Calculated properties

At the r²SCAN on r²SCAN+rVV10 geometries level, a surface As atom (bonded to 3 Ga, and to W of the adsorbate; 0.2 Å below the adsorbate-free surface's top heavy atom) beside intact adsorbed WF6 on clean GaAs(110) (0.74 nm⁻² coverage) shows a Bader effective charge of arsenic in the ground state of -0.61 e and a Bader atomic charge q(As) in the core-hole final state, hole charge counted of -0.71 e.